DFT results

P6/mmm LaCu2(0001) on P63/mmc Zr2N2S(0001) / r2SCAN+rVV10 with HSE06 band edges (remark: this method failed a lab check: a barrier's change between two metals on one substrate) / n-type barrier height: -0.22 eV / p-type barrier height: 1.66 eV